Calculated properties

| compound | symmetry | theory | result |
|---|---|---|---|
| Bi2Ba5OSe | P4/mmm, #123 | r2SCAN+rVV10 | electron effective mass 0.28 m0 |
| Al3GaLi4O8 | R-3m, #166 | r²SCAN | conduction-band density-of-states effective mass 0.55 m0; electron effective density of states (Nc) at 300 K 1e+19 cm^-3; energy offset of the second conduction band from the first 2.26 eV; hole eff. mass 2.5 m0; m_dh* 10 m0; N_v at 300 K 8.5e+20 cm^-3 |
| Y2ScC2 | C2/m | r²SCAN | ⟨V_Bader⟩(Y) 16.6 Å3; ⟨V_Bader⟩(Sc) 14.7 Å3; ⟨V_Bader⟩(C) 21.9 Å3 |
| PuSr2K2O6 | C2/m, #12 | r2SCAN shifted to the HSE06 gap | calculated optical absorption onset relative to E_g 0.04 eV; threshold energy for direct absorption of 10 per micrometer 4.18 eV; direct-transition absorption coefficient α(589 nm) 0.00 per μm; maximum theoretical PV efficiency for a 0.5-micrometer-thick absorber (direct absorption only) 3.2 % |
| Zn15Nb | P-6m2, #187 | r²SCAN | volume-normalised absorption cross-section of a small spherical particle in water over 400–700 nm 8.2 μm²/μm³; volume-normalised absorption cross-section of a small spherical particle in water over 700–1350 nm 3.0 μm²/μm³ |
| InTlFr2Cl6 | Fm-3m, #225 | r2SCAN+rVV10 | splitting of the top two valence bands 1.16 eV |
| bismuth diselenide | C2/m, #12 | r2SCAN+rVV10 | B/G 4.27; longitudinal wave speed c_L 2.95 km s⁻¹; transverse wave speed c_T 1.25 km s⁻¹; average speed of sound 1.41 km s⁻¹; Debye characteristic temperature 137 K; κ_min 0.32 W/m·K |
| MnCaSrS3 | Cmcm, #63 | r²SCAN | ΔE_f -1.9 eV atom⁻¹ |
| AlCr2Si3 | P4mm, #99 | r²SCAN | reflectance (λ = 450 nm) 46 %; reflectance (λ = 550 nm) 46 %; reflectance (λ = 633 nm) 44 %; reflectance (λ = 650 nm) 43 % |
| C18H8Cl2CuI2N2O2 | P21/c | r2SCAN+rVV10 | minimum carbon–iodine bond distance d_min 2.08 Å |
| BiCaO2Br | P21/m, #11 | r²SCAN | n(Br 4p) per atom summed over filled states 5.7; occupied Br 4p band center relative to the valence band maximum -1.68 eV |
| Mg3Rh4Ge | P4/mmm | r²SCAN | imaginary dielectric function ε_2 (interband only) at 0.5 eV 22; imaginary dielectric function ε_2 (interband only) at 0.75 eV 20; imaginary dielectric function ε_2 (interband only) at 1 eV 18; imaginary dielectric function ε_2 (interband only) at 1.25 eV 17; imaginary dielectric function ε_2 (interband only) at 1.5 eV 18; imaginary dielectric function ε_2 (interband only) at 2 eV 18 |
| K3Bi3US8 | R-3m | r2SCAN+rVV10 | n(K 3p) per atom summed over filled states 6.0; occupied K 3p band center relative to the valence band maximum -14.10 eV; n(Bi 6s) per atom summed over filled states 2.0; occupied Bi 6s band center relative to the valence band maximum -10.53 eV; n(Bi 6p) per atom summed over filled states 2.1; n(U 6d) per atom summed over filled states 2.4 |
| Pb2K3Cl8 | P-1, #2 | r2SCAN+rVV10 | spacing between the uppermost valence band and the next one of like spin 0.11 eV |
| AgPSe3 | P21/c, #14 | r2SCAN+rVV10 | n(Ag 4d) per atom summed over filled states 9.7; mean energy of the filled silver 4d states measured from the Fermi level -3.95 eV; n(P 3p) per atom summed over filled states 3.1; n(Se 4p) per atom summed over filled states 4.4; mean energy of the filled selenium 4p states measured from the Fermi level -2.72 eV |
| AuMnLaGe2 | I-4m2, #119 | r2SCAN + spin-orbit coupling | magnetocrystalline anisotropy K -2.96 MJ/m³; magnetic anisotropy energy (MAE) -1.9 meV per magnetic atom; spin-only magnetisation 0.47 T |